First-principles data

DFT (r2SCAN) predicts that Ni5Rh4 (I4/mmm, no. 139) has a density of states at the Fermi level of 0.90 per eV per atom.
DFT (r2SCAN) gives La3Pd2Ga3 (P-62m, no. 189) a density of states at the Fermi level of 0.74 per eV per atom.
DFT (r2SCAN) predicts that Sc3NbMn8 (P1) has a density of states at the Fermi level of 0.85 per eV per atom.
r²SCAN+rVV10 gives Y8Bi3SbTe4 (R-3m, no. 166) a density of states at the Fermi level of 0.39 per eV per atom.